crystal	space group	case	theory	remark	result
rearrangement of adsorbed Ta(NH<sub>2</sub>)Cl<sub>5</sub> to adsorbed Ta(HCl)(NH)Cl<sub>4</sub> on the N-terminated (10-11) surface of ε-TaN	-	-	r²SCAN+rVV10//rev-vdW-DF2	the same calculation in rev-vdW-DF2 missed its lab check; the barrier may be too low, as DFT didn't follow the whole path	activation barrier from the adsorbed reactant 2.00 eV
Al<sub>2</sub>Ge<sub>2</sub>La	No. 164	DFT-r2SCAN optimised crystal structure	LAK + Boltzmann transport with a constant mean free path	the same calculation in r2SCAN missed its lab check; so anisotropic that a polycrystal's value can lie far from the mean	apparent carrier density from the size of the mean Hall coefficient at 295 K 1.48 ×10²² cm⁻³; Hall mobility at 295 K per nm of mean free path 2.24 cm²/(V s)
reaction TiCl<sub>4</sub>* + SiCl<sub>3</sub>* → TiCl<sub>3</sub>* + SiCl<sub>4</sub>* on the Si-terminated C54-TiSi<sub>2</sub>(111) surface	-	-	r²SCAN+rVV10//rev-vdW-DF2	this method puts whole depositions too far uphill	reaction energy (each species adsorbed separately) 0.53 eV
carbon-depositing step CH<sub>2</sub>C* → CH<sub>2</sub>* + C* on the (110) face of molybdenum	-	-	rev-vdW-DF2	not checked against measurements	reaction energy (each species adsorbed separately) -0.17 eV
Ni_Al in Al<sub>3</sub>Ta(110) (Al-terminated, top-plane site)	-	-	BEEF-vdW on rescaled rev-vdW-DF2 geometries	the same calculation in rev-vdW-DF2 missed its lab check on pure metals	substitution energy (Ni taken from ferromagnetic solid Ni, Al returned to solid Al) 0.38 eV; segregation energy (from the like site 5.3 Å deep, negative if this site is favored) 0.17 eV
HfO<sub>4</sub>Si	No. 141	phosphorus on the silicon site (PSi), M<sub>tot</sub> = 1 μ_B at q = 0, M<sub>tot</sub> = 0 μ_B at q = -1	DD-r²SCAN + one-dimensional multiphonon theory with HSE06 coupling	one charge is never the lowest (negative U); it has rearranged away from the named sites; one vibration describes it poorly; near or past the s-wave limit, so it only shows fast capture; such values missed their lab check badly, and real capture can be far faster	direct multiphonon capture cross-section at 300 K (electron capture at charge 0) 1.4e-13 cm²
Ge-O bond breaking by H<sub>3</sub>PO<sub>4</sub>(aq) in GeO<sub>2</sub> modeled as a Ge(OH)<sub>2</sub>F-OGe(OH)<sub>3</sub> cluster	-	associative attack at 1 molar etchant, with 3 more water molecules included explicitly	ωB97M-V/C-PCM//B3LYP-D4	this method missed its lab check	Gibbs energy of the product complex relative to the separated reactants (25 °C) 38.5 kJ/mol
S substituting for Si at the coincidence interface of C54 TiSi2(001) with Ti-terminated TiN(111)	-	one solute atom per 1.38 nm², matched at 7:19 surface cells, rotated by 4.2°, TiN strained by -3.1% and -3.6%, with a the shortest axis and c the longest	RPBE	the same calculation in r2SCAN missed its lab check; an idealized interface, with no sites tried inside the TiN; the host has moments that may be an artifact; the interface was relaxed in a higher electronic state; the conductor would break within itself first	Rice-Wang change in the work of separation per solute atom (negative if embrittling) (solute on the TiSi2 fracture surface) -0.59 eV